formula; symmetry; theory; shear modulus [GPa]; tensile modulus [GPa]
Be2GeSiP4; I-42m; r²SCAN+rVV10; 74; 178
LiCuP2N4; C2221; r²SCAN; 104; 262
gallium iridium oxide (Ga3IrO6); P21/m; r²SCAN; 72; 192
Hf3Ti2TaPd8; P4/mmm; r²SCAN; 38.5; 107
PrO(NO3); P-62c; r²SCAN; 37; 98
RhPd3SnTe; Pmn21; r²SCAN+rVV10; 14; 40
lithium magnesium hafnium nitride (Li2Mg2Hf3N6); C2/m; r²SCAN; 80; 205
Sc5Hg2B8; P-3m1; r²SCAN; 73; 187
Zn5Al8; I4/m; r²SCAN; 31; 84
strontium lanthanum nitride (SrLaN3); Cmcm; r²SCAN; 42; 106
Li6CdZn5V5SbO24; P1; GGA-PBEsol; 19; 52
AcCuTeS; P21/c; r²SCAN+rVV10; 35; 89